Computed values

CsBaTiF6 (Imma, #74) by r2SCAN+U => avg. Bader vol. (Cs) 37.7 Å^3, avg. Bader vol. (Ba) 24.5 Å^3, avg. Bader vol. (Ti) 8.2 Å^3, avg. Bader vol. (F) 16.8 Å^3
NbVRh (Imma, #74) by r2SCAN meta-GGA => avg. Bader vol. (Nb) 15.5 Å^3, avg. Bader vol. (V) 11.3 Å^3, avg. Bader vol. (Rh) 18.6 Å^3
niobium triselenide (P2_1/m, #11) by r2SCAN+rVV10 => avg. Bader vol. (Nb) 13.0 Å^3, avg. Bader vol. (Se) 24.1 Å^3
BaPd2In9 (P6/mmm, #191) by r2SCAN meta-GGA => avg. Bader vol. (Ba) 32.3 Å^3, avg. Bader vol. (Pd) 20.7 Å^3, avg. Bader vol. (In) 26.0 Å^3
AgMg2InSe4 (Cm) by r2SCAN+rVV10 => avg. Bader vol. (Ag) 23.8 Å^3, avg. Bader vol. (Mg) 6.9 Å^3, avg. Bader vol. (In) 20.7 Å^3, avg. Bader vol. (Se) 38.9 Å^3
Mg5PdAu2 (Pbam, #55) by r2SCAN meta-GGA => avg. Bader vol. (Mg) 6.4 Å^3, avg. Bader vol. (Pd) 35.8 Å^3, avg. Bader vol. (Au) 37.5 Å^3
SnTaF7 (P2_1/m, #11) by r2SCAN meta-GGA => avg. Bader vol. (Sn) 20.0 Å^3, avg. Bader vol. (Ta) 8.6 Å^3, avg. Bader vol. (F) 13.6 Å^3
SrPd12B6 (R-3m) by r2SCAN meta-GGA => avg. Bader vol. (Sr) 19.1 Å^3, avg. Bader vol. (Pd) 15.8 Å^3, avg. Bader vol. (B) 8.2 Å^3
RbSr(CO3)F (P-6m2, #187) by r2SCAN meta-GGA => avg. Bader vol. (Rb) 25.4 Å^3, avg. Bader vol. (Sr) 16.6 Å^3, avg. Bader vol. (C) 3.5 Å^3, avg. Bader vol. (O) 16.1 Å^3, avg. Bader vol. (F) 18.6 Å^3
La4ZrP5 (I4, #79) by r2SCAN+rVV10 => avg. Bader vol. (La) 21.8 Å^3, avg. Bader vol. (Zr) 15.5 Å^3, avg. Bader vol. (P) 30.4 Å^3
HgCr5Se8 (C2/m, #12) by r2SCAN meta-GGA => avg. Bader vol. (Hg) 33.6 Å^3, avg. Bader vol. (Cr) 10.7 Å^3, avg. Bader vol. (Se) 26.8 Å^3
calcite-type indium orthoborate (R-3c, #167) by r2SCAN meta-GGA => avg. Bader vol. (In) 11.3 Å^3, avg. Bader vol. (B) 1.5 Å^3, avg. Bader vol. (O) 13.2 Å^3
Ca2ScInO5 (Cmc2_1, #36) by r2SCAN meta-GGA => avg. Bader vol. (Ca) 12.2 Å^3, avg. Bader vol. (Sc) 9.0 Å^3, avg. Bader vol. (In) 12.0 Å^3, avg. Bader vol. (O) 15.2 Å^3
NbI2Br2Cl (P-1, #2) by r2SCAN+rVV10 => avg. Bader vol. (Nb) 12.9 Å^3, avg. Bader vol. (I) 42.8 Å^3, avg. Bader vol. (Br) 35.5 Å^3, avg. Bader vol. (Cl) 30.5 Å^3
Dy2Pd2In (P4/mbm) by r2SCAN meta-GGA => avg. Bader vol. (Dy) 16.7 Å^3, avg. Bader vol. (Pd) 24.0 Å^3, avg. Bader vol. (In) 27.1 Å^3
CaYB12 (P4/mmm, #123) by r2SCAN meta-GGA => avg. Bader vol. (Ca) 13.0 Å^3, avg. Bader vol. (Y) 15.2 Å^3, avg. Bader vol. (B) 9.2 Å^3
Ca2LaRh9 (R-3m, #166) by r2SCAN meta-GGA => avg. Bader vol. (Ca) 12.8 Å^3, avg. Bader vol. (La) 19.6 Å^3, avg. Bader vol. (Rh) 18.3 Å^3
Cr3RuN (Pm-3m, #221) by r2SCAN meta-GGA => avg. Bader vol. (Cr) 10.1 Å^3, avg. Bader vol. (Ru) 19.8 Å^3, avg. Bader vol. (N) 8.9 Å^3
NaLiSe (Pnma, #62) by r2SCAN meta-GGA => avg. Bader vol. (Na) 9.7 Å^3, avg. Bader vol. (Li) 3.8 Å^3, avg. Bader vol. (Se) 45.0 Å^3
Sr2MgPt (Cmcm, #63) by r2SCAN meta-GGA => avg. Bader vol. (Sr) 23.9 Å^3, avg. Bader vol. (Mg) 29.7 Å^3, avg. Bader vol. (Pt) 48.2 Å^3
Mg4Rh3Cu (I4/mmm, #139) by r2SCAN meta-GGA => avg. Bader vol. (Mg) 5.3 Å^3, avg. Bader vol. (Rh) 25.7 Å^3, avg. Bader vol. (Cu) 20.0 Å^3
BaAuGa2Si (Imm2) by r2SCAN meta-GGA => avg. Bader vol. (Ba) 24.9 Å^3, avg. Bader vol. (Au) 25.5 Å^3, avg. Bader vol. (Ga) 18.9 Å^3, avg. Bader vol. (Si) 20.8 Å^3
La4Pd3Al (Pmm2, #25) by r2SCAN meta-GGA => avg. Bader vol. (La) 24.9 Å^3, avg. Bader vol. (Pd) 28.9 Å^3, avg. Bader vol. (Al) 26.3 Å^3
C16H12MnN8 (C2/c) by r2SCAN+rVV10 => avg. Bader vol. (Mn) 10.0 Å^3, avg. Bader vol. (C) 9.9 Å^3, avg. Bader vol. (N) 17.8 Å^3, avg. Bader vol. (H) 6.4 Å^3
Ti3Pd2Cu (Cmmm) by r2SCAN meta-GGA => avg. Bader vol. (Ti) 11.1 Å^3, avg. Bader vol. (Pd) 20.5 Å^3, avg. Bader vol. (Cu) 15.9 Å^3
LaAuSe2 (Pbcm, #57) by r2SCAN+rVV10 => avg. Bader vol. (La) 21.2 Å^3, avg. Bader vol. (Au) 23.4 Å^3, avg. Bader vol. (Se) 27.1 Å^3
AgGeTeO6 (C2/c, #15) by r2SCAN meta-GGA => avg. Bader vol. (Ag) 15.6 Å^3, avg. Bader vol. (Ge) 6.1 Å^3, avg. Bader vol. (Te) 8.6 Å^3, avg. Bader vol. (O) 12.9 Å^3
Ba2AgGa (P4/mmm) by r2SCAN meta-GGA => avg. Bader vol. (Ba) 30.1 Å^3, avg. Bader vol. (Ag) 36.6 Å^3, avg. Bader vol. (Ga) 38.8 Å^3
YFePd6 (P4/mmm, #123) by r2SCAN meta-GGA => avg. Bader vol. (Y) 13.0 Å^3, avg. Bader vol. (Fe) 11.0 Å^3, avg. Bader vol. (Pd) 17.1 Å^3
NaAgZnCl4 (Imma, #74) by r2SCAN meta-GGA => avg. Bader vol. (Na) 9.0 Å^3, avg. Bader vol. (Ag) 19.6 Å^3, avg. Bader vol. (Zn) 12.9 Å^3, avg. Bader vol. (Cl) 30.1 Å^3
pyrite platinum diphosphide by r2SCAN meta-GGA => avg. Bader vol. (Pt) 17.4 Å^3, avg. Bader vol. (P) 14.7 Å^3
Rh3CuB2 (Ibam, #72) by r2SCAN meta-GGA => avg. Bader vol. (Rh) 14.6 Å^3, avg. Bader vol. (Cu) 11.2 Å^3, avg. Bader vol. (B) 6.9 Å^3